Simulation summary

At the rev-vdW-DF2 level, IrF$_{6}$* dissociation to IrF$_{5}$* + F* on NH/Ir(211) with 7.3 NH species/nm² (1.09 nm² cell) (remark: the layer rearranges into a higher form than its reference, and a lower one may exist) shows an Ir-F bond length in the transition state (breaking bond) of 2.43 angstrom, a magnitude of the TS imaginary frequency with the slab atoms held fixed of 99 cm^-1, a net Bader charge of the adsorbate at the transition state of -1.72 e and a zero-point energy correction to the forward activation energy of -0.01 eV.
According to rev-vdW-DF2, the reaction IrF6* → IrF5* + F* on Si-terminated IrSi(011) (axes b < a < c) precovered with 7.6 CH3 per nm² (1.57 nm² cell) (remark: the layer rearranges into a higher form than its reference, and a lower one may exist) has an Ir-F bond length in the transition state (breaking bond) of 2.64 angstrom, a magnitude of the TS imaginary frequency with the slab atoms held fixed of 35 cm^-1, a net Bader charge of the adsorbate at the transition state of -2.28 e and a zero-point energy correction to the forward activation energy of 0.00 eV.